Simulation summary

Q: What does r2SCAN+U give for Na2NiPdF6 (space group Pc)?
A: The magnetic moment per atom is 0.00 Bohr magnetons per atom.

Task: estimate the DFT (r2SCAN) result for Rb2GeBr6 (space group Fm-3m).
Answer: ρ_calc 4.08 g/cm³, decomposition energy (negative if stable) 21 meV/atom and E_coh 2.74 eV atom⁻¹

Q: What does r2SCAN+U give for Na5Fe4(O2)(PO4)5 (space group C2)?
A: The ρ_calc is 2.90 g/cm³ and the decomposition energy (negative if stable) is 74 meV/atom.

Q: What does DFT (r2SCAN) give for K2LiAl3F12 (space group R-3m)?
A: The B0 is 54 GPa.

Task: estimate the r2SCAN+rVV10 result for NeSn2O2 (space group I4/mmm).
Answer: cell volume per atom 21.3 Å3/atom

Q: What does r2SCAN+U+rVV10 give for Tl3V2Br9 (space group P-3m1)?
A: The formation energy per atom is -0.98 eV atom⁻¹.

Q: What does hybrid DFT (HSE06) give for AgGaI4 (space group P-42c)?
A: The calculated smallest direct gap is 2.65 eV.

Q: What does DFT-PBE give for Li5La2Ni2N4 (space group I4/mmm)?
A: The largest atomic magnetic moment is 0.37 μB, the μ_0M_s is 0.06 T, the absolute spin polarisation at the Fermi level is 100 % and the energy change from FM to the most stable non-FM ordering is 2 meV per magnetic atom.

Task: estimate the r2SCAN+U result for Cs13Fe4O17 (space group P1).
Answer: formation energy per atom -1.46 eV atom⁻¹

Task: estimate the DFT (r2SCAN) result for NiCoSe2 (space group Cm).
Answer: formation energy per atom -0.21 eV atom⁻¹

Q: What does DFT-PBE give for K3Cu3As2 (space group R-3m)?
A: The magnetic moment per atom is 0.00 Bohr magnetons per atom.

Task: estimate the DFT-PBE result for Y2FeC4 (space group Ibam).
Answer: cell volume per atom 13.0 Å3/atom